{"compound": "an extra O atom in amorphous Ta2N", "system": "mean over cells, at the most stable site", "method": "r2SCAN", "remark": "a most stable site has a host atom moved to another place, and a lower one may have been missed; a learned potential made the glass", "distance from O to the nearest host atom [Å]": 2.04, "coordination number of O": 3.7}
{"compound": "single O atom inserted into amorphous Ti35Si22N43", "system": "avg. over cells, site of lowest energy", "method": "r2SCAN", "remark": "a most stable site has a host atom moved to another place, and a lower one may have been missed; a learned potential made the glass", "distance from O to the nearest host atom [Å]": 1.77, "coordination number of O": 4.3}
{"compound": "single O atom inserted into amorphous Ru50Ta50", "system": "mean over cells, at the highest saddle of the easiest endless path", "method": "r2SCAN", "remark": "a learned potential made the glass", "distance from O to the nearest host atom [Å]": 2.00, "coordination number of O": 3.3}
{"compound": "an extra O atom in amorphous Ru37Ta37N26", "system": "mean over cells, at the highest saddle of the easiest endless path", "method": "r2SCAN", "remark": "a learned potential made the glass", "distance from O to the nearest host atom [Å]": 2.00, "coordination number of O": 3.7}
{"compound": "single O atom inserted into amorphous Ta50Si20N30", "system": "mean over cells, at the highest saddle of the easiest endless path", "method": "r2SCAN", "remark": "a learned potential made the glass", "distance from O to the nearest host atom [Å]": 1.91, "coordination number of O": 3.3}
{"compound": "single O atom inserted into amorphous Mo2C", "system": "avg. over cells, site of lowest energy", "method": "r2SCAN", "remark": "a learned potential made the glass", "distance from O to the nearest host atom [Å]": 2.05, "coordination number of O": 4.7}
{"compound": "single O atom inserted into amorphous W36Si14N50", "system": "avg. over cells, site of lowest energy", "method": "r2SCAN", "remark": "a learned potential made the glass", "distance from O to the nearest host atom [Å]": 1.63, "coordination number of O": 3.3}